LAK on r2SCAN geometries run on non-crystalline Ga-Zn oxide of metal composition Ga:Zn = 1:5, Zn atom (bonded to 4 O; to 5 O without the defect; 2.21 Å from the defect) at an O vacancy holding two H (charge 0; as two H on metals; the missing O was bonded to 1 Ga and 3 Zn; nearest metals Ga at 1.6 Å, Zn at 2.1 Å, Zn at 2.2 Å, Zn at 3.0 Å and Zn at 3.5 Å) (remark: such values missed their lab check; a learned potential made the glass; includes a lasting rearrangement of the glass) finished: quadrupole coupling C_Q of ⁶⁷Zn = -37.2 MHz